Simulation summary

formula; symmetry; method; net spin moment [Bohr magnetons per atom]
RhCo3; P2_1/m, no. 11; DFT-LDA; 1.17